Calculated properties

Mg3CdS4 [P-43m]
functional: HSE
average volume per atom: 23.3 Å³ per atom

Ba2Mg6Ge3 [P-62m]
functional: r²SCAN
average volume per atom: 26.3 Å³ per atom

YAlC [Cmcm, No. 63]
functional: r²SCAN
average volume per atom: 17.9 Å³ per atom

La4Bi3Te [I4/mmm]
functional: r2SCAN+rVV10
average volume per atom: 35.7 Å³ per atom

Zr$_{3}$Pt$_{3}$Sb$_{4}$ [I$\bar{4}$3d, No. 220]
functional: r²SCAN
average volume per atom: 21.1 Å³ per atom

BeB$_{2}$C$_{2}$ [Pmmn, No. 59]
functional: HSE
average volume per atom: 7.7 Å³ per atom

Sr$_{5}$ZnNb$_{36}$O$_{96}$ [Pm, No. 6]
functional: r²SCAN
average volume per atom: 13.0 Å³ per atom

Pt$_{7}$Ag [Fm$\bar{3}$m, No. 225]
functional: r²SCAN
average volume per atom: 15.4 Å³ per atom